Compound & Case & Functional & Remark & Result \\
\hline
interstitial oxygen in amorphous Ga2O3 & at a site where it relaxes in charge state 0 to a peroxide ion, with O–Ga bonds of 1.92 and 2.08 Å on one O and 1.89 and 2.10 Å on the other & HSE & a learned potential made the glass; not checked against measurements, and a related check on crystals missed; a single hole may be bound too weakly; one site in one model & (0/−) acceptor level below the conduction band 1.41 eV; (0/−) acceptor level above the valence band 2.26 eV \\
hole-induced peroxide defect (self-trapped holes, net charge +2) in amorphous In-Ga-Zn oxide of atomic ratio In:Ga:Zn = 1:1:2 & on atoms within a few Å of an O site at the top of the valence band, originally bonded to Zn at 1.93 Å, In at 2.13 Å, Zn at 2.15 Å, In at 2.45 Å & HSE06 (relaxed in HSE06) & a learned potential made the glass; not checked against measurements, and a related check on crystals missed; one site in one model; includes a lasting rearrangement of the glass & (2+/0) transition level below the conduction band 2.03 eV; (2+/+) double donor level below the conduction band 1.81 eV; (2+/0) transition level above the valence band 0.52 eV; (2+/+) double donor level above the valence band 0.75 eV \\